Simulation summary

[r2SCAN+rVV10] Re(0001) on MoO2(010) (tugarinovite structure): W_sep = 2.37 J/m², metal–substrate work of adhesion Wa (not exceeding 2σ_metal) = 2.37 J/m², contact angle θ = 105 °, equilibrium interface separation deq = 1.41 Å